formula; space group; method; result
Ru2Fe2V3; #166; r2SCAN; magnetization M 0.42 Bohr magnetons per atom
Ag2Mg5Ba; #71; r2SCAN; "average Bader volume per Ba atom 30.9 Å³; average Bader volume per Mg atom 14.3 Å³; average Bader volume per Ag atom 51.3 Å³"
IrVP; #62; HSE06; computed smallest valence-to-conduction band separation at the same k-point 0.82 eV
Nd2CuGe2O8; Cm; r2SCAN; net magnetic moment excluding 4f moments 0.00 μB per formula unit
FrIF2; #166; r2SCAN shifted to the HSE06 gap; "photon energy at which the direct absorption coefficient reaches 1 μm⁻¹ 5.87 eV; computed E_onset − E_g 1.94 eV; photon energy at which the direct absorption coefficient reaches 10 μm⁻¹ 6.67 eV; absorption coefficient at 589 nm from direct transitions 0.00 per μm; ideal solar cell efficiency for a 0.5 μm thick absorber with direct absorption only 0.0 %"
Pt2IrMo; #25; r2SCAN; "reflectivity (450 nm) 70 %; reflectivity (550 nm) 68 %; reflectivity (633 nm) 67 %; reflectivity (650 nm) 67 %"
Ag2Br2Cl; #12; HSE06; computed band gap 0.00 eV
V4O13P2; #1; r2SCAN+U; "energy above hull (E_hull) 0.0 meV/atom; mass density 3.91 g/cc"
Ba3Na4P4; #71; r2SCAN+rVV10; energy separation ΔE to the next valence band 0.05 eV
Cs3TiOF5; I4mm; r2SCAN; "average Bader volume per Cs atom 35.5 Å³; average Bader volume per Ti atom 6.8 Å³; average Bader volume per O atom 18.5 Å³; average Bader volume per F atom 16.2 Å³"
RbPbBeBr5; C2/c; r2SCAN+rVV10; "principal component of the electric field gradient at the rubidium site -4.27 ×10²¹ V/m²; EFG asymmetry parameter η at the Rb site 0.93; unsigned quadrupole coupling constant (QCC) of Rb 13.8 MHz; maximum rubidium nuclear quadrupole resonance (NQR) frequency 7.82 MHz; principal component of the electric field gradient at the lead site -24.2 ×10²¹ V/m²; EFG asymmetry parameter η at the Pb site 0.32"
barite-type CrPbO4; -; r2SCAN; "Pb 6s electron count per atom (filled states) 1.9; centroid of the occupied Pb 6s PDOS (E_VBM = 0) -5.21 eV; Pb 6p electron count per atom (filled states) 0.7; centroid of the occupied Pb 6p PDOS (E_VBM = 0) -3.50 eV; Cr 3d electron count per atom (filled states) 3.9; centroid of the occupied Cr 3d PDOS (E_VBM = 0) -3.98 eV"
MgKCl3; #62; r2SCAN; "mean net atomic charge of K from Bader analysis 0.88 e; mean net atomic charge of Mg from Bader analysis 1.75 e; mean net atomic charge of Cl from Bader analysis -0.88 e"
C10H9Br4N3Pt; #11; r2SCAN+rVV10; "m_e* along [101] 0.17 m_0; effective electron mass in the b direction 13 m_0; conduction-band effective mass at 10° from [10−1] 19 m_0"
Sn3Ag2Ca3; #63; r2SCAN; "Ag–Sn nearest-neighbor distance 2.76 Å; Ca–Ag nearest-neighbor distance 3.29 Å; Ca–Sn nearest-neighbor distance 3.30 Å"
AlIr4Ca2Si3; #115; r2SCAN; "calcium 3d density of states at the Fermi energy per eV per calcium atom 0.28; iridium 5d density of states at the Fermi energy per eV per iridium atom 0.31; aluminum 3p density of states at the Fermi energy per eV per aluminum atom 0.32; silicon 3p density of states at the Fermi energy per eV per silicon atom 0.28"
WPt9Ga2; P4/mmm; r2SCAN; "lightness (L*) 83; redness (a*) -1; CIE b* 0.00; chroma in the CIE L*a*b* colour space 1"
Pd2MgCa2; #15; r2SCAN; "elastic constant C11 88.0 GPa; elastic constant C12 37.4 GPa; elastic constant C13 45.6 GPa; elastic constant C22 80.8 GPa; elastic constant C23 40.0 GPa; elastic constant C33 89.7 GPa"
RhZrAs; #216; r2SCAN; E_f -1.16 eV/atom
Ti3Mo2Au; P4/mmm; r2SCAN; "principal component of the electric field gradient at the molybdenum site 5.17 ×10²¹ V/m²; EFG asymmetry parameter η at the Mo site 0.00; unsigned quadrupole coupling constant (QCC) of Mo 2.75 MHz; maximum molybdenum nuclear quadrupole resonance (NQR) frequency 0.825 MHz"
RhFeV2; #123; r2SCAN; "principal component of the electric field gradient at the rhodium site 0.32 ×10²¹ V/m²; EFG asymmetry parameter η at the Rh site 0.00"
Fe2NiSe4; #12; r2SCAN; "elastic constant C11 71.4 GPa; elastic constant C12 38.3 GPa; elastic constant C13 22.6 GPa; elastic constant C22 108 GPa; elastic constant C23 36.5 GPa; elastic constant C33 118 GPa"
Ba4Sn2Bi5; P2/m; r2SCAN+rVV10; "mean net atomic charge of Ba from Bader analysis 1.25 e; mean net atomic charge of Sn from Bader analysis -0.69 e; mean net atomic charge of Bi from Bader analysis -0.72 e"
Ga4Cu15Si; #123; r2SCAN; "Cu 3d electron count per atom (filled states) 9.7; Cu 3d-band center vs. E_F (occupied states) -3.49 eV; Ga 4s electron count per atom (filled states) 1.3; Ga 4s-band center vs. E_F (occupied states) -7.26 eV; Ga 4p electron count per atom (filled states) 2.8; Ga 4p-band center vs. E_F (occupied states) -4.16 eV"
CsLi2O3H3; #11; r2SCAN; "elastic constant C11 34.9 GPa; elastic constant C12 20.3 GPa; elastic constant C13 17.2 GPa; elastic constant C22 78.8 GPa; elastic constant C23 15.4 GPa; elastic constant C33 45.6 GPa"
C14H15BrClN3O3; P-1; r2SCAN+rVV10; "principal component of the electric field gradient at the bromine site 75.6 ×10²¹ V/m²; EFG asymmetry parameter η at the Br site 0.20; unsigned quadrupole coupling constant (QCC) of Br 564 MHz; maximum bromine nuclear quadrupole resonance (NQR) frequency 284 MHz; principal component of the electric field gradient at the chlorine site 36.4 ×10²¹ V/m²; EFG asymmetry parameter η at the Cl site 0.17"
Sn6Ag3Ba2; #189; r2SCAN; "wavelength of the reflectance dip 510 nm; reflectivity at the dip wavelength 57 %"
CePuO5; C2/c; r2SCAN; "computed smallest valence-to-conduction band separation at the same k-point 0.78 eV; computed band gap with SOC 0.63 eV"
FeBr2·4H2O; P21/c; r2SCAN+U+rVV10; site-projected magnetic moment of Fe 3.47 Bohr magnetons
Sc13In2; P-1; r2SCAN; "average Bader volume per Sc atom 21.4 Å³; average Bader volume per In atom 40.7 Å³"
TlMgRb2Sb2; #72; HSE06; computed band gap with SOC 0.00 eV
KNa2P3O6N3H3·2H2O; P-1; r2SCAN shifted to the HSE06 gap; "photon energy at which the direct absorption coefficient reaches 1 μm⁻¹ 7.80 eV; computed E_onset − E_g 1.13 eV; photon energy at which the direct absorption coefficient reaches 10 μm⁻¹ 8.43 eV; absorption coefficient at 589 nm from direct transitions 0.00 per μm; ideal solar cell efficiency for a 0.5 μm thick absorber with direct absorption only 0.0 %"